DFT results

| compound | case | method | remark | result |
|---|---|---|---|---|
| Ge-Ge + F complex at a regular bond near the nitrided GeO2/Ge(001) interface | 1.1 Å into the Ge from interface 2 | HISS | one site in one model; not checked against measurements | binding energy E_b referenced to an isolated F atom, positive for a bound state, with the defect charge unchanged at 0 2.59 eV; F detachment energy to a free atom (electron chemical potential at the Ge valence band top, positive if bound) 3.58 eV; F detachment energy to a free atom (electron chemical potential at Ge midgap, positive if bound) 3.11 eV |
| oxygen-vacancy–fluorine complex near the interface of an amorphous La2O3 film on amorphous SiO2 | 0.5 Å into the amorphous La2O3 from interface 1 | HSE06 | one site in one model; a nearby site is lower; a lower state of another sort isn't counted; a lower structure may be missing; not checked against measurements | energy required to remove the F atom to a free atom, with the Fermi level at the VBM of amorphous La2O3 5.52 eV |
| an N dangling bond (backed by three Ga) with added F near the interface of Al2O3 on GaN(0001) | 1.3 Å into the GaN from interface 2, the N face, (000-1), of GaN against Al2O3 | r²SCAN | one site in one model; the site was built around H, so may be tight; a lower structure may be missing; the passivant doesn't stay bonded at the defect; the defect moves or rebonds away from this site; its depth differs with its charge; not checked against measurements | BE w.r.t. free F atom (positive = bound, E_F at GaN CB edge) 3.74 eV |
| Si dangling bond with N_3 back-bonding and an added F, near the Si3N4-on-GaN(1-100) interface | 5.0 Å into the amorphous Si3N4 from interface 2 | r²SCAN | one site in one model; the site was built around H, so may be tight; a lower structure may be missing; not checked against measurements | binding energy E_b referenced to an isolated F atom, positive for a bound state, with the defect charge unchanged at 0 6.34 eV; F BE w.r.t. isolated atom (Fermi level at GaN VB maximum, positive = bound) 3.46 eV; energy cost of removing the bound F as a free atom with E_F at mid-gap of GaN 4.64 eV; BE w.r.t. free F atom (positive = bound, E_F at GaN CB edge) 5.83 eV |
| an O vacancy with added F near the interface of orthorhombic Hf0.5Zr0.5O2(100) on amorphous SiO2 | 5.9 Å into the orthorhombic Hf0.5Zr0.5O2 from interface 1 | r²SCAN | one site in one model; not checked against measurements | binding energy E_b referenced to an isolated F atom, positive for a bound state, with the defect charge unchanged at +1 7.22 eV; binding energy E_b referenced to an isolated F atom, positive for a bound state, with the defect charge unchanged at 0 6.22 eV; binding energy (positive if bound) relative to a free F atom (Fermi level at the VBM of orthorhombic Hf0.5Zr0.5O2) 4.40 eV; binding energy (positive if bound) relative to a free F atom (Fermi level at mid-gap of orthorhombic Hf0.5Zr0.5O2) 6.63 eV; binding energy (positive if bound) relative to a free F atom (Fermi level at the CBM of orthorhombic Hf0.5Zr0.5O2) 5.86 eV |
| C_O with added F near the a-Al2O3/a-InGaZnO4 interface | 1.2 Å into the amorphous InGaZnO4 from interface 1 | HSE06 | one site in one model; includes a wider rearrangement of the stack; an unsure charge correction; its depth differs with its charge; not checked against measurements | energy required to remove the F atom to a free atom, with the Fermi level at the VBM of amorphous InGaZnO4 2.01 eV; energy required to remove the F atom to a free atom, with the Fermi level at midgap of amorphous InGaZnO4 3.32 eV; binding energy of F relative to a free F atom (positive if bound), Fermi level at the CBM of amorphous InGaZnO4 4.54 eV |
| an O vacancy with added F near the interface of Al-doped HfO2/SiO2 on Si(001) | 0.5 Å into the amorphous SiO2 from interface 2, the first interface of SiO2 with HfO2 | HISS | one site in one model; includes a wider rearrangement of the stack; not checked against measurements | binding energy E_b referenced to an isolated F atom, positive for a bound state, with the defect charge unchanged at +1 7.08 eV; F detachment energy to a free atom (electron chemical potential at the Si valence band top, positive if bound) 5.84 eV |
| •N≡Al2Ga dangling bond with an added F, near the interface of Si3N4 on polar-face Al0.25Ga0.75N | 1.0 Å into the Al0.25Ga0.75N from interface 2, the N face, (000-1), of Al0.25Ga0.75N against Si3N4 | HSE06 | one site in one model; the site was built around H, so may be tight; a lower structure may be missing; the passivant doesn't stay bonded at the defect; the defect moves or rebonds away from this site; its depth differs with its charge; not checked against measurements | binding energy E_b referenced to an isolated F atom, positive for a bound state, with the defect charge unchanged at -1 2.74 eV; energy cost of removing the bound F as a free atom with E_F at mid-gap of Al0.25Ga0.75N 2.74 eV; BE w.r.t. free F atom (positive = bound, E_F at Al0.25Ga0.75N CB edge) 4.42 eV |
| N on O's site with added F near the interface of amorphous HfO2 on amorphous In2O3 | 2.3 Å into the amorphous In2O3 from interface 1 | r²SCAN | one site in one model; includes a wider rearrangement of the stack; its depth differs with its charge; an unsure charge correction; not checked against measurements | binding energy E_b referenced to an isolated F atom, positive for a bound state, with the defect charge unchanged at +6 4.67 eV |
| (V_O + F) complex near the interface of an amorphous Al2O3 layer on SnO(001) | 2.7 Å into the SnO from interface 1 | HSE06+D3(BJ) | one site in one model; includes a wider rearrangement of the stack; not checked against measurements | binding energy E_b referenced to an isolated F atom, positive for a bound state, with the defect charge unchanged at +1 4.53 eV |
| P vacancy with added F near the interface of pseudomorphic In0.5Ga0.5As on InP(001) | 2.3 Å into the InP from interface 1 | HISS | one site in one model; not checked against measurements | binding energy E_b referenced to an isolated F atom, positive for a bound state, with the defect charge unchanged at +2 5.52 eV; binding energy E_b referenced to an isolated F atom, positive for a bound state, with the defect charge unchanged at +1 4.54 eV; F BE w.r.t. isolated atom (Fermi level at In0.5Ga0.5As VB maximum, positive = bound) 5.27 eV; energy cost of removing the bound F as a free atom with E_F at mid-gap of In0.5Ga0.5As 4.86 eV |
| normal Si–Si bond plus one extra F atom near the interface of SiO2 with Si0.75Ge0.25(001) pseudomorphically strained to Si | 1.5 Å into the Si0.75Ge0.25 from interface 1 | HISS | one site in one model; the passivant doesn't stay bonded at the defect; the defect moves or rebonds away from this site; its depth differs with its charge; not checked against measurements | binding energy E_b referenced to an isolated F atom, positive for a bound state, with the defect charge unchanged at 0 4.50 eV; energy cost of removing the bound F as a free atom with E_F at mid-gap of Si0.75Ge0.25 4.50 eV; BE w.r.t. free F atom (positive = bound, E_F at Si0.75Ge0.25 CB edge) 4.68 eV |
| F-decorated V_O near the interface between amorphous Al2O3 and monolayer WSe2 | 1.7 Å into the amorphous Al2O3 from interface 1 | HISS | one site in one model; not checked against measurements | binding energy E_b referenced to an isolated F atom, positive for a bound state, with the defect charge unchanged at +1 7.11 eV; binding energy of F relative to the free atom (positive = bound), Fermi energy at the gap centre of monolayer WSe2 6.15 eV |
| O vacancy with added F near the interface of orthorhombic Hf0.5Zr0.5O2(100) on amorphous Al2O3 | 0.0 Å into the amorphous Al2O3 from interface 1 | HISS | one site in one model; a lower structure may be missing; not checked against measurements | binding energy (positive if bound) relative to a free F atom (Fermi level at the VBM of orthorhombic Hf0.5Zr0.5O2) 1.94 eV; binding energy (positive if bound) relative to a free F atom (Fermi level at mid-gap of orthorhombic Hf0.5Zr0.5O2) 5.16 eV |
| oxygen-vacancy–fluorine complex near the interface of an amorphous Al2O3 film on amorphous SiO2 | 1.7 Å into the amorphous SiO2 from interface 1 | HSE06 | one site in one model; not checked against measurements | binding energy E_b referenced to an isolated F atom, positive for a bound state, with the defect charge unchanged at +1 6.76 eV; binding energy E_b referenced to an isolated F atom, positive for a bound state, with the defect charge unchanged at 0 3.12 eV; energy required to remove the F atom to a free atom, with the Fermi level at the VBM of amorphous Al2O3 3.67 eV; energy required to remove the F atom to a free atom, with the Fermi level at midgap of amorphous Al2O3 6.38 eV |